Task: estimate the r2SCAN with a full core hole result for an O atom (neighbours In at 2.12 Å (which has 6 O), In at 2.13 Å (6 O), In at 2.15 Å (6 O), In at 2.57 Å (5 O)) in amorphous In-Zn oxide (In:Zn = 1:1) (defect-free, quenched sample 2, 1 eV broadening, energy scale calibrated to ZnO's measured peak) (remark: not checked against measurements; a learned potential made the glass).
Answer: peak absorption cross section at the oxygen K edge (1st peak out of 2) 0.94 Mb and cross section at the 2nd of 2 maxima in the O K-edge NEXAFS 0.97 Mb